Y3Pd2Al (P4/mmm), (110) surface, 7.3 Å film by AM05 -> work function Φ 2.87 eV
rhombohedral Pt2Sn3 (10-11) surface (R-3c, #167), 5.6 Å film by r²SCAN -> surface energy per unit area 0.75 J m-2
cubic YPd7 (Fm-3m, #225), neutral vacancy on the Y sublattice (V_Y), 32-atom cell, Pd-rich by r²SCAN (remark: doubtful) -> formation enthalpy 0.88 eV
tetragonal Pt4Ni3Ga (100) surface (I4/mmm, #139), 9.6 Å film by HSE (remark: doubtful: it includes the strain energy of another functional's geometry) -> surface energy per unit area 1.78 J m-2
hexagonal Sr3PtIn3Sn2 (P-62m, #189) by r²SCAN-L -> atomic volume 28.1 Å^3/atom
monoclinic HgIn2PbICl3 (Cm, #8) by HSE -> theoretical bandgap energy 1.77 eV
cubic Sr2ZrAlO6 (Fm-3m, #225) by r²SCAN -> electronic DOS in a window of about ±0.4 eV centered on the Fermi energy 0.470 states/eV per atom
orthorhombic CoVO4 (Cmcm, #63) by optPBE-vdW -> theoretical largest eigenvalue gap in the neighborhood of the Fermi level 0.538 eV, theoretical E_gap (HOMO-LUMO) 0.538 eV